Calculated properties

Cs2PbGeI4Br2 (space group No. 139) by PET-OMat-S (machine-learned potential) (remark: doubtful: the cell and its end members may not have kept one structure) => energy of mixing ΔE_mix (reference states: Cs2PbGeI6 and Cs2PbGeBr6, both in space group Fm-3m) 3.832 meV atom⁻¹